Calculated properties

We ran r2SCAN on LiTaO3 (space group R3c, No. 161) (LiNbO3 structure, under uniaxial tensile stress along [10-1-1]) (remark: this method missed its lab check) and found that its ideal tensile strength (ITS, first local maximum in true stress) is 10.6 GPa and its ideal strength to Young's modulus ratio is 0.042.
When Li_Al in α-Al2O3 (space group R-3c, No. 167) (-2 charge state, 1 × 10²⁰ defects per cm³, excluding scattering by free carriers, isotropic average) is calculated with PBEsol (partly with r2SCAN force constants) + T-matrix and Boltzmann transport (remark: the same calculation in r2SCAN missed its lab check on dopants that give free carriers; the defect's scattering is probably a little low), the κ_L (300 K, boundary MFP 20 nm) is 11.3 W/(m·K), the κ_L (300 K, boundary MFP 100 nm) is 18.6 W/(m·K) and the κ_L (300 K, boundary MFP 1000 nm) is 27.6 W/(m·K).
When the gas-phase ion-pair formation e⁻ + GeCl(OEt) → GeCl⁻ + OEt⁺ (rearranged) + e⁻ is calculated with ωB97M-V//ωB97X-D3(BJ) (remark: not checked against measurements), the thermodynamic threshold (T = 0 K) is 8.92 eV.
When gaseous In(OMe)2⁺ (singlet, cation of: dimethoxoindium) is calculated with ωB97X-D3(BJ), the Hirshfeld partial charge on indium is 1.14 e and the partial charge on each coordinated methoxy group in the Hirshfeld scheme is -0.07 e.